4H-silicon carbide, Al_Si–C_Si complex, 4H polytype, charge 0, spin 1/2, on the quasi-cubic site of Si and the quasi-cubic site of Si, about C1 symmetry, nucleus: C with 4 C at 1.59 to 1.68 Å, part of the defect, 1.59 Å from the atom with the most spin / r²SCAN on HSE06 geometries (remark: in a test radical the isotropic part was over 25% off the all-electron value) / ¹³C isotropic hyperfine parameter a_iso -14.5 MHz / axial component b of the carbon-13 hyperfine tensor (A∥ = a + 2b) 1.07 MHz
C (carbon) (Fd-3m, #227), Mg_C–Si_C complex, charge +1, spin 1/2, about Cs symmetry, nucleus: C with 3 C at 1.47 to 1.62 Å and 1 Mg at 1.85 Å, with the most spin / PBEsol on HSE06 geometries (remark: probably depends on the cell's size) / ¹³C isotropic hyperfine parameter a_iso 24.9 MHz / axial component b of the carbon-13 hyperfine tensor (A∥ = a + 2b) 20.7 MHz / Voronoi atomic spin population ρ 0.173 electrons
monoclinic zirconium oxide (P21/c, #14), C_O–N_O complex, charge +2, spin 1/2, on the O site with 3 Zr at a mean 2.09 Å and the O site with 3 Zr at a mean 2.09 Å, about C1 symmetry, nucleus: C with 1 N at 1.23 Å and 2 Zr at 2.29 to 2.41 Å, part of the defect and with the most spin / r²SCAN on HSE06 geometries (remark: in a test radical the isotropic part was over 25% off the all-electron value) / ¹³C isotropic hyperfine parameter a_iso 39.8 MHz / axial component b of the carbon-13 hyperfine tensor (A∥ = a + 2b) 37.9 MHz
HfO2 (hafnium dioxide) (Pca21, #29), C_O–v_O complex, charge +1, spin 1/2, on the O site with 4 Hf at a mean 2.18 Å and the O site with 4 Hf at a mean 2.18 Å, about C1 symmetry, nucleus: C with 4 Hf at 2.15 to 2.44 Å, part of the defect and with the most spin / PBEsol on HSE06 geometries (remark: this charge is never the stable one; the electron may be partly the host's own) / ¹³C isotropic hyperfine parameter a_iso 39.5 MHz / axial component b of the carbon-13 hyperfine tensor (A∥ = a + 2b) 52.1 MHz / Voronoi atomic spin population ρ 0.631 electrons
corundum (aluminium oxide), C_Al–Ga_Al complex, charge +2, spin 1/2, about C1 symmetry, nucleus: C with 3 O at 1.28 to 1.30 Å, part of the defect, 2.87 Å from the atom with the most spin / HSE06 / ¹³C isotropic hyperfine parameter a_iso -0.08 MHz / axial component b of the carbon-13 hyperfine tensor (A∥ = a + 2b) 0.79 MHz / Voronoi atomic spin population ρ 0.000 electrons
bixbyite In2O3 (Ia-3), C on O's site next to Ga on In's site, charge +3, spin 1/2, on the In site with 6 O at a mean 2.19 Å, about C1 symmetry, nucleus: C with 2 O at 1.27 Å and 1 Ga at 1.91 Å, part of the defect, 4.35 Å from the atom with the most spin / r²SCAN on HSE06 geometries (remark: probably depends on the cell's size; in a test radical the isotropic part was over 25% off the all-electron value) / ¹³C isotropic hyperfine parameter a_iso 16.3 MHz / axial component b of the carbon-13 hyperfine tensor (A∥ = a + 2b) 2.90 MHz